DFT results

DFT (r2SCAN) run on ZrHfO4 [Pc], (111)-oriented surface (remark: may be polar) finished: specific surface energy = 1.61 J m⁻²
DFT (r2SCAN) run on Cu16Cd8RuSi7Te8S24 [Cm], (110) surface finished: specific surface energy = 0.43 J m⁻²
DFT (r2SCAN) run on Ag14Cu3Ba2 [R-3m], (12-32)-oriented surface finished: specific surface energy = 0.88 J m⁻²
DFT (PBEsol) run on Sc2ON [I41/amd], (001)-oriented surface finished: specific surface energy = 1.38 J m⁻²